Calculated properties

1. rutile-type TiO2 with 2 substitutional Y on the Ti sublattice and 1 vacancy on the O sublattice per 8-formula-unit cell, lowest arrangement found, (110) film at 0% biaxial strain, space group Imm2: r²SCAN+rVV10 (remark: not checked against measurements; for one orientation of the dopants) ECoN(Y) 5.9, maximum atomic displacement of Y relative to its ideal position 0.16 Å, maximum atomic displacement of O relative to its ideal position 0.26 Å
2. HfO2 in the monoclinic P21/c phase with cation-site fractions of 12.5% Y and 6.25% Ge and a compensating O-site vacancy fraction of 3.12%, stress-free, one quasi-random Hf26Y4Ge2O62 cell: r²SCAN+rVV10 ECN of Y 6.3, mean bond length around Y 2.249 Å, ECN of Hf 6.5, mean bond length around Hf 2.120 Å, ECN of Ge 5.3, mean bond length around Ge 1.893 Å
3. vacancy-compensated Y-doped ZrO2 in the antipolar Pbca structure, 6.25% Y on cation sites, 1.56% V_O on O sites, clamped to the polar phase's (001) plane at 0% biaxial strain, in its own lowest orientation, one quasi-random Zr30Y2O63 cell: r²SCAN+rVV10 ECN of Y 6.4, mean bond length around Y 2.256 Å, ECN of Zr 6.7, mean bond length around Zr 2.146 Å, ECN of O 3.4, mean bond length around O 2.148 Å
4. vacancy-compensated Y-doped Hf0.5Zr0.5O2 in the antipolar Pbca structure, 6.25% Y on cation sites, 1.56% V_O on O sites, clamped to the polar phase's (001) plane at +2% biaxial strain, in its own lowest orientation, one quasi-random Hf15Zr15Y2O63 cell: r²SCAN+rVV10 ECN of Y 6.4, mean bond length around Y 2.271 Å, ECN of Hf 6.8, mean bond length around Hf 2.146 Å, ECN of Zr 6.7, mean bond length around Zr 2.158 Å